Simulation summary

Within r²SCAN, PbEuO2H2Br2 in No. 8 is found to have a shortest O–H distance of 0.97 Å, a shortest Pb–O distance of 2.35 Å, a shortest Eu–O distance of 2.48 Å and a shortest H–Br distance of 2.84 Å.
Within r²SCAN, Na8As2S in No. 12 is found to have a shortest Na–S distance of 2.73 Å and a shortest Na–As distance of 2.93 Å.